Computed values

formula, space group, case, theory, remark, "change in relaxed work of separation per P atom (bulk-to-surface segregation energy, negative if embrittling) [eV]", "change in relaxed work of separation ΔW_sep/W_sep,0 relative to the pure crystal [%]", energy per unit cross-sectional area to cleave into two relaxed surfaces [J m⁻²]
cubic TiN, Fm-3m, "(100) cleavage with P replacing N atoms at the fracture plane, areal density of P 2.79 per nm² (1 every 4 planar primitive cells), neutral cell, cut across a 2.12 Å interlayer gap, mixed Ti/N termination on each face", RPBE on rescaled r2SCAN geometries, not checked against measurements, -3.28, -70.5, 0.604